First-principles data

Compound  Space group  Functional  Calculated largest energy gap near the Fermi level [eV]  Calculated energy of the lowest unoccupied state relative to the highest occupied state [eV]
Ge5SnN8  Pm, no. 6  HSE06+D3(BJ)-ATM  2.716  2.716